Computed values

LAK on r2SCAN geometries predicts that an O atom (bonded to 1 In, 1 Ga and 2 Zn at 1.84 to 2.13 Å) in amorphous In-Ga-Zn oxide (In:Ga:Zn = 3:1:2) (defect-free, quenched sample 2) (remark: such values missed their lab check; a learned potential made the glass) has a quadrupole coupling C_Q of ¹⁷O of -2.22 MHz.

LAK on r2SCAN geometries predicts that an O atom (bonded to 1 In and 2 Ga at 1.84 to 2.10 Å) in InGaZnO4 (amorphous, low density, 5.24 g/cm³) (pristine, quenched model 7) (remark: such values missed their lab check; a learned potential made the glass) has a quadrupole coupling C_Q of ¹⁷O of 4.50 MHz.

LAK on r2SCAN geometries predicts that an O atom (bonded to 3 In and 1 Ga; 3.83 Å from the defect) at interstitial H (charge +1; as a hydroxyl; nearest metals In at 2.8 Å, Ga at 2.9 Å, In at 2.9 Å, In at 3.1 Å and In at 3.1 Å) in indium gallium oxide (amorphous, 3 In per 1 Ga) (remark: such values missed their lab check; a learned potential made the glass; includes a lasting rearrangement of the glass) has a quadrupole coupling C_Q of ¹⁷O of -2.24 MHz.

r2SCAN gives an O atom (bonded to 1 In, 1 Ga and 1 Zn; 3.01 Å from the defect) at interstitial H (charge +1; as a hydroxyl; nearest metals Zn at 2.5 Å, Zn at 2.5 Å, In at 2.5 Å, Ga at 2.8 Å and Ga at 2.8 Å) in amorphous In-Ga-Zn oxide (In:Ga:Zn = 4:2:3) (remark: such values missed their lab check; a learned potential made the glass) a quadrupole coupling C_Q of ¹⁷O of 3.12 MHz and a field-gradient asymmetry η of 0.59.

LAK on r2SCAN geometries gives an O atom (bonded to 4 In; 2.81 Å from the defect) at an O vacancy holding one H (charge -1; as H on metal; the missing O was bonded to 3 In; nearest metals In at 2.1 Å, In at 2.2 Å, In at 2.4 Å, Ga at 2.9 Å and In at 3.5 Å) in amorphous In-Ga-Zn oxide (In:Ga:Zn = 10:1:1) (remark: such values missed their lab check; a learned potential made the glass; it may ionize in a larger cell; metals trap two of the electrons, and in HSE06 such forms are almost never as stable as charge +1; includes a lasting rearrangement of the glass) a quadrupole coupling C_Q of ¹⁷O of -2.00 MHz.

LAK on r2SCAN geometries predicts that an O atom (bonded to 2 In, 1 Ga and 1 Zn at 1.84 to 2.34 Å) in a-InGaZnO (In:Ga:Zn = 2:2:1) (pristine, quenched model 1) (remark: such values missed their lab check; a learned potential made the glass) has a quadrupole coupling C_Q of ¹⁷O of 3.17 MHz.

LAK on r2SCAN geometries predicts that an O atom (bonded to 3 Ga; 3.52 Å from the defect) at an O vacancy holding two H (charge +2; as one H on metal and a hydroxyl; the missing O was bonded to 4 Ga; nearest metals Ga at 1.8 Å, Ga at 2.0 Å, Ga at 2.2 Å, Ga at 2.2 Å and Ga at 3.3 Å) in indium gallium oxide (amorphous, 1 In per 2 Ga) (remark: such values missed their lab check; a learned potential made the glass) has a quadrupole coupling C_Q of ¹⁷O of 6.49 MHz.

HSE06 on r2SCAN geometries predicts that an O atom (bonded to 2 In and 2 Zn; 3.28 Å from the defect) at an O vacancy holding one H (charge +1; as H on metal; the missing O was bonded to 4 Zn; nearest metals Zn at 1.7 Å, Zn at 2.0 Å, Zn at 2.4 Å, Zn at 2.6 Å and Zn at 3.4 Å) in indium zinc oxide (amorphous, 1 In per 3 Zn) (remark: such values missed their lab check; a learned potential made the glass; includes a lasting rearrangement of the glass) has a quadrupole coupling C_Q of ¹⁷O of 3.32 MHz.